DFT results

With RPBE + harmonic transition-state theory on rescaled r2SCAN geometries and vibrations, we obtain for B_i migration in AlTi2C in P6_3/mmc, hexagonal (direction of maximum diffusivity, lying in (001), in 1 bar B2H6 + 1 bar H2, extrapolated from the dilute limit ignoring compound formation) (remark: not checked against measurements; beyond the dilute limit, so only a formal value) a log₁₀ of the permeability Φ (atoms m⁻¹ s⁻¹) at 100 °C of 10.5, a log₁₀ of the permeability Φ (atoms m⁻¹ s⁻¹) at 400 °C of 18.3 and a log₁₀ of the permeability Φ (atoms m⁻¹ s⁻¹) at 800 °C of 22.0.
With transition-state theory on rev-vdW-DF2//r2SCAN+rVV10, we obtain for the reaction Ti(NMe2)4 → Ti(NMe2)3* + NMe2* (Ti(NMe2)4 = tetrakis(dimethylamido)titanium) at a full inhibitor layer of (dimethylamino)trimethylsilane (bound by SiMe3(NMe2) → SiC5H14N* + ½ H2; 1.9 per nm²) on bare Ru(0001) (1.57 nm² cell, gas at 10 Pa) (remark: not checked against measurements; from a constrained structure, not a true saddle; the inhibitors move aside, over an unknown barrier; the product can fall back, so it assumes a further step that takes 1 s; the top may be a constrained point on the way into the layer; with estimated vibrations) a log10(net TOF / s⁻¹) at 150 °C, without competing reactions of -21.6, a log10(net TOF / s⁻¹) at 250 °C, without competing reactions of -21.4 and a log10(net TOF / s⁻¹) at 350 °C, without competing reactions of -21.2.